First-principles data

Task: estimate the ωB97M-V//r2SCAN+rVV10 result for HfCp(NMe2)3 adsorbed on Si(110), with one H on each top Si atom (non-dissociative adsorption, θ = 0.80 nm⁻²) (remark: not checked against measurements).
Answer: adsorption energy (negative if bound) -0.75 eV

Q: What does r²SCAN give for an H atom (neighbours Ga at 1.65 Å (which has 4 O), In at 2.04 Å (5 O); nearest O at 2.53 and 2.54 Å) at an O vacancy holding one H (charge 0; as H on metal; the missing O was bonded to 1 In and 3 Ga; nearest metals Ga at 1.9 Å, Ga at 2.1 Å, In at 2.3 Å, Ga at 2.3 Å and In at 3.5 Å) in amorphous indium-gallium oxide (1:5 In:Ga) (remark: a learned potential made the glass; it may ionize in a larger cell; this form is never the stable one in HSE06)?
A: The net s spin on the atom (in its PAW sphere) is 0.014 electrons.

Q: What does PBEsol on r2SCAN+rVV10 geometries give for a shorted metal-ferroelectric-metal structure of Pca2_1 Hf0.5Zr0.5O2(001) with W(110) as top and bottom electrodes (8 cation planes thick, ordered alloy, bcc W strained to fit the film, abrupt single-domain model, polarization counted from cubic fluorite, with 1/2 O removed for each outermost cation at its top interface, at the bottom electrode) (remark: the same calculation in r2SCAN+rVV10 missed its lab check; includes any change in the interface's bonding)?
A: The change in the electron barrier on polarization switching (pointing away from the electrode minus toward it) is -0.34 eV.

Q: What does PBEsol + Boltzmann transport give for bcc Mo(211) roughened by 0.5 monolayer of its own atoms on random lattice sites and then with 4.1 Cl atoms per nm², deposited at random and annealed (mean of 2 samples, 146 Å² surface cell) (remark: the same calculation in r2SCAN missed its lab check)?
A: The diffuseness 1 - p of electron scattering (share of drift momentum lost, 0 if specular) is 0.809, the added resistivity times thickness per surface of a thick film (averaged over current directions) is 9.02 μΩ cm nm, the added resistivity times thickness per surface of a thick film (current along [1-1-1]) is 7.79 μΩ cm nm and the added resistivity times thickness per surface of a thick film (current along [01-1]) is 10.24 μΩ cm nm.

Task: estimate the r2SCAN-D4//ωB97X-D3(BJ) result for the gas-phase reaction SiCl(CH3)3 + cyclo[OSiH2OSiH2OSiH2OSiH2] → Si(CH3)3(OSiH2OSiH2OSiH2OSiH2Cl) (second reactant: a molecular model of a siloxane ring of four Si; surface modeled: silica) (remark: not checked against measurements).
Answer: activation enthalpy at 298 K (from separated reactants, singlet path) 138.8 kJ/mol

Task: estimate the r2SCAN+rVV10//rev-vdW-DF2 result for detachment of C2H5 from surface-bound W(C2H5), with both C2H5 and W staying adsorbed, on W(110) (remark: the same calculation in rev-vdW-DF2 missed its lab check).
Answer: activation barrier from the adsorbed reactant 0.40 eV

Q: What does r²SCAN give for P21/c HfO2 with 6.25% of the cations replaced by Y and 6.25% by Ta (in-plane lattice fixed to the polar phase's (001) plane at 0% biaxial strain, most stable orientation of this phase, one Hf28Y2Ta2O64 special quasirandom structure) (remark: not checked against measurements)?
A: The shortest edge of the pseudocubic cell is 5.042 Å, the middle edge of the pseudocubic cell is 5.255 Å and the longest edge of the pseudocubic cell is 5.285 Å.

Q: What does HSE06 give for a gold atom occupying a silicon lattice site in quartz (SiO2) [No. 154] (charge 0, spin 1/2, about C1 symmetry, nucleus: O with 1 Si at 1.65 Å and 1 Au at 1.88 Å, with the most spin) (remark: the sign means little, as η is near 1)?
A: The quadrupole coupling eQVzz/h of ¹⁷O is -8.05 MHz and the field-gradient asymmetry η is 0.95.

Q: What does PBE0-D3(BJ)//ωB97X-D3(BJ) give for the gas-phase ion-pair formation e⁻ + Ru(acac)(CO) → Ru(CO)⁺ + acac⁻ + e⁻ (acac: acetylacetonato) (remark: not checked against measurements)?
A: The thermochemical threshold energy at 0 K is 8.66 eV.

Q: What does HSE06 give for an O vacancy holding two H (charge +1; as two H on metals; the missing O was bonded to 3 Ga and 1 Zn; nearest metals Ga at 1.8 Å, Ga at 2.0 Å, Ga at 2.4 Å, Zn at 2.5 Å and Ga at 3.5 Å) in a-InGaZnO (In:Ga:Zn = 1:4:1) (remark: not checked against measurements; a learned potential made the glass; the structure isn't a minimum in HSE06)?
A: The energy relative to the mean of the two neighbouring charge states (positive if this form is never stable) is 2.24 eV.

Task: estimate the ωB97M-V//ωB97X-D3(BJ) result for InBr2⁻ formation by electron attachment to gas-phase InBr3 with loss of a neutral bromine atom (remark: not checked against measurements).
Answer: thermochemical threshold energy at 0 K -0.20 eV

Q: What does ωB97M(2)//PBE0-D3(BJ) give for the gas-phase reaction Ga(NMe2)3 → GaH(NMe2)2 + MeN=CH2 (remark: not checked against measurements)?
A: The reaction enthalpy at 298 K is 111.8 kJ/mol.